Calculated properties

bare Ru(0001), methoxo(methyl)bis(methylcyclopentadienyl)hafnium adsorbed on a full inhibitor layer of acetylacetone (enol) (bound by Hacac → C5H7O2* + ½ H2; 2.5 per nm²), less one molecule per cell,, 1.57 nm² cell
functional: r²SCAN+rVV10
remark: not checked against measurements
molecular adsorption energy (negative if bound): -1.29 eV